Computed values

* otherwise hydrogen-terminated Si(001) 2x1 surface with rebonded SB-type steps, reaction GeH4(g) → GeH3* + H* (dissociative adsorption) at two neighbouring rebonded atoms at a step's foot (bare Ge and bare Ge), 4.73 nm² surface cell: HSE06-D3(BJ)//r2SCAN+rVV10 (remark: not checked against measurements) E_ads before reaction (negative = bound) -0.41 eV, energy of reaction, from isolated reactants to product -2.25 eV
* hydrogen-covered silicon (111) surface, reaction SiH4(g) + H* → SiH3* + H2(g) (exchange with a surface group; the molecule's Si atom gives one of its own H atoms to the leaving group, and takes the surface's) at a surface Si atom, 1.15 nm² surface cell: ωB97M-V//r2SCAN+rVV10 (remark: not checked against measurements) E_ads before reaction (negative = bound) -0.17 eV, energy of the separated products relative to the separated reactants -0.12 eV, ΔE_rxn from the separated reactants to the adsorbed products, prior to desorption -0.16 eV, ΔE_des of the gaseous product 0.04 eV